## monoclinic HfO₂, Os substitutional on Hf, M_tot = 0 μ_B at q = -2, M_tot = 1 μ_B at q = -3
DD-r²SCAN results
remark: a lower electronic state was found; one charge is never the lowest (negative U); one vibration describes it poorly; from an extrapolated curve; such values missed their lab check
Huang Rhys factor (charge -3, from the geometry of charge -2): 140

## the gas-phase dissociation SnOF → SnF + O
r²SCAN-D4//ωB97X-D3(BJ) results
remark: not checked against measurements
bond dissociation energy at 0 K: 3.62 eV

## alpha-quartz SiO2 [P3221], interstitial Cu, net spin 0 μB at charge +1 and 1 μB at charge 0
DFT-HSE06 results
remark: one charge is never the lowest (negative U)
mass-weighted displacement ΔQ between the charge states (+1/0): 8.94 amu^½ Å
largest displacement of an atom between the charge states (+1/0): 0.93 Å

## reaction ZrCl₄(NH₃)⁺(g) → ZrCl₃(NH₃)(g) + Cl⁺(g)
ωB97M-V//ωB97X-D3(BJ) results
remark: not checked against measurements
dissociation energy at 0 K: 7.70 eV

## hydroxylated α-Al2O3(0001), with 15.3 bridging OH per nm², surface O atom (bonded to H and Al, and to Si of the adsorbate; donating 2 H bonds to O; 0.3 Å above the adsorbate-free surface's top heavy atom) beside intact adsorbed SiH2I2, coverage 0.73 per nm²
r²SCAN ΔSCF on r²SCAN+rVV10 geometries results
remark: its lab check passed, but had no case like this
core-level O 1s binding energy (from the vacuum level of the adsorbate-free surface, calibrated to one measured line): 536.89 eV
core-level O 1s binding-energy shift (relative to the substrate's own line): 2.65 eV
initial-state part of the O 1s shift (relative to the substrate's own line): 2.41 eV
final-state (screening) part of the O 1s shift (relative to the substrate's own line): 0.24 eV

## Cu₂O(100) with 5.6 bridging OH per 100 Å² (model for the native oxide on copper), reaction O-H* + MoF6 → O-MoF5* + HF, A = 1.43 nm² per cell
rev-vdW-DF2//r²SCAN+rVV10 results
remark: r2SCAN+rVV10 missed its lab check on barriers; a spin crossing wasn't calculated
transition-state energy (relative to the separated reactants): -0.46 eV

## bare Ru(0001), reaction HfCl4 → HfCl3* + Cl* at a full inhibitor layer of methanesulfonic acid (bound by MeSO3H → CH3SO3* + ½ H2; 5.7 per nm²), less one molecule per cell,, 1.57 nm² cell, gas at 10 Pa
transition-state theory on r²SCAN+rVV10 results
remark: not checked against measurements; a lower path may exist; a product has no bond to the surface, and might desorb; from a constrained structure, not a true saddle; includes a rearrangement of the surface; the inhibitors move aside, over an unknown barrier; the product can fall back, so it assumes a further step that takes 1 s; the top may be a constrained point on the way into the layer; with estimated vibrations
log10 of the net rate per site in s⁻¹, ignoring competing reactions (150 °C): -3.0
log10 of the net rate per site in s⁻¹, ignoring competing reactions (250 °C): -2.8
log10 of the net rate per site in s⁻¹, ignoring competing reactions (350 °C): -4.3

## acetylacetonate species MoO₂(acac) adsorbed on the (110) face of molybdenum, acac: acetylacetonate
rev-vdW-DF2 results
remark: this method missed its lab check
formation energy (against Mo(s), CH4(g), H2O(g) and H2(g)): 0.49 eV

## the reaction CCN* → C2* + N* on Si-terminated CoSi2(111)
harmonic transition-state theory on optB88-vdW//rev-vdW-DF2 results
remark: the same calculation in rev-vdW-DF2 missed its lab check on barriers; the surface itself rearranges
log10 of the forward rate constant in s⁻¹ (200 °C): 0.3
log10 of the forward rate constant in s⁻¹ (300 °C): 2.5
log10 of the forward rate constant in s⁻¹ (400 °C): 4.0
log10 of the backward rate constant in s⁻¹ (300 °C, per site at unit coverages): 8.9

## the gas-phase dissociative electron attachment e⁻ + SiH(NEt2)2 → SiH(NEt2) + NEt2⁻
B2GP-PLYP-D3(BJ)//ωB97X-D3(BJ) results
remark: not checked against measurements
thermochemical threshold energy at 0 K: 1.54 eV

## amorphous In-Ga-Zn oxide (In:Ga:Zn = 2:1:1), Ga atom (bonded to 5 O at 1.81 to 2.16 Å), defect-free, quenched sample 7
r²SCAN with semicore states results
remark: such values missed their lab check; a learned potential made the glass
quadrupole coupling C_Q of ⁷¹Ga: 19.5 MHz

## aqueous equilibrium [Sc(H2O)7]³⁺ + NH3 ⇌ [Sc(NH3)(H2O)7]³⁺
LC-ωPBE-D3(BJ)/SMD//B3LYP-D4 with no outer waters results
remark: the same calculation in ωB97M-V/SMD missed its lab check; the method's mean absolute error on like measurements is 8.8 log units
log10 of the binding constant at 25 °C: 1.5

## wurtzite GaN with Gd on 16.7% of the cation sites, (0001) film at +3% biaxial strain, one quasi-random Ga40Gd8N48 cell
DFT-PBEsol results
remark: not checked against measurements
lattice constant a: 3.392 Å
lattice constant c: 5.147 Å

## the gas-phase dissociative ionization e⁻ + ScCl2(OMe) → ScCl(OMe)⁺ + Cl + 2 e⁻
PBE0-D3(BJ)//ωB97X-D3(BJ) results
remark: not checked against measurements
thermochemical threshold energy at 0 K: 11.53 eV

## the gas-phase dissociative electron attachment e⁻ + NH2I → NHI⁻ (as loosely held pieces) + H
ωB97M-V//ωB97X-D3(BJ) results
remark: not checked against measurements; a ground state's spin is unsure
thermochemical threshold energy at 0 K: 2.41 eV

## vacancy-compensated Ba-doped Pca2₁ Hf₀.₅Zr₀.₅O₂, Ba on 6.25% of cation sites and vacancies on 3.12% of O sites, (111) film, +2% biaxial strain, Hf₁₅Zr₁₅Ba₂O₆₂ SQS cell, single domain, axis 1 = long axis, axis 3 ∥ P (fluorite reference)
r²SCAN+rVV10 results
remark: not checked against measurements; the polar phase is strongly distorted; functionals disagree widely
piezoelectric constant d33,f of a clamped film (along its normal): -0.03 pm/V

## vacancy-compensated Ba-doped Pca2₁ HfO₂, Ba on 3.12% of cation sites and vacancies on 1.56% of O sites, polar-phase (111) in-plane lattice, ε∥ = +2%, this phase in its lowest-energy epitaxial orientation, single quasirandom Hf₃₁BaO₆₃ supercell
r²SCAN+rVV10 results
volume per cation site: 34.19 Å³
mean in-plane stress (positive if tensile): 6.4 GPa

## H–B pair (neutral atoms, isolated), energies in the center-of-mass system, collision at zero impact parameter, lowest state found
scalar-relativistic ωB97M-V results
remark: not checked against measurements
distance of closest approach (at 1000 eV): 0.0550 Å

## β-Si₃N₄ [P6₃/m], B substitutional on Si neighboring a C substitutional on Si, charge 0, spin 1/2, about C1 symmetry, nucleus: B with 4 N at 1.56 to 1.80 Å, part of the defect, 4.08 Å from the atom with the most spin
PBEsol on HSE06 geometries results
isotropic ¹¹B hyperfine coupling a: -0.13 MHz
axial ¹¹B hyperfine coupling b (A∥ = a + 2b): 0.26 MHz
quadrupole coupling eQVzz/h of ¹¹B: 1.47 MHz
net spin on the atom (in its Voronoi cell): 0.000 electrons

## InGaZnO₄ [P2/m], Zn monovacancy, Ga and Zn ordered in rows, charge -1, spin 1/2, about Cs symmetry, nucleus: O with 2 Ga at 1.84 Å and 1 Zn at 2.16 Å, 3.06 Å from the atom with the most spin
r²SCAN on HSE06 geometries results
remark: this charge is never the stable one; in a test radical the isotropic part was over 25% off the all-electron value
isotropic ¹⁷O hyperfine coupling a: -9.83 MHz
axial ¹⁷O hyperfine coupling b (A∥ = a + 2b): -12.1 MHz

## 4H-SiC(0001) with bilayer steps and an adsorbed H layer, reaction NH2(g) + H* → NH3(g) (abstraction by a radical) at a surface C atom at a step's edge, A = 2.62 nm² per surface cell
transition-state theory on rev-vdW-DF2//r²SCAN+rVV10 results
remark: r2SCAN+rVV10 missed its lab check on barriers
log10 of the rate of crossing the barrier in s⁻¹ (from the gas at 1 Torr, per free site, 1100 °C): 4.0
log10 of the rate of crossing the barrier in s⁻¹ (from the gas at 1 Torr, per free site, 1350 °C): 4.1
log10 of the rate of crossing the barrier in s⁻¹ (from the gas at 1 Torr, per free site, 1600 °C): 4.1

## gaseous bis(1-dimethylamino-2-methyl-2-propoxo)tin (Sn(dmamp)2), C atom (bonded to 3 H and N; one of 4 alike), free molecule
r²SCAN ΔSCF on r²SCAN+rVV10 geometries results
core-level C 1s binding energy (from the vacuum level, calibrated to one measured line): 290.94 eV
core-level C 1s binding-energy shift (relative to C bonded to 4 H in gaseous CH4): 0.10 eV
initial-state part of the C 1s shift (relative to C bonded to 4 H in gaseous CH4): 1.03 eV
final-state (screening) part of the C 1s shift (relative to C bonded to 4 H in gaseous CH4): -0.93 eV

## W [Pm-3n], F trapped at a vacancy, the lowest of the inequivalent W sites, F next to 3 W
DFT-r2SCAN results
shortest F-W distance: 2.10 Å
distance of F from the nearest ideal W site (a vacated one): 1.00 Å

## non-crystalline In₂O₃, O atom (bonded to 4 In; 2.99 Å from the defect) at interstitial H (charge -1; as H on metal; nearest metals In at 1.9 Å, In at 1.9 Å, In at 2.6 Å, In at 2.6 Å and In at 3.8 Å)
DFT-r2SCAN results
remark: such values missed their lab check; a learned potential made the glass; usually not the lowest form at this charge
quadrupole coupling C_Q of ¹⁷O: -1.98 MHz
field-gradient asymmetry η: 0.78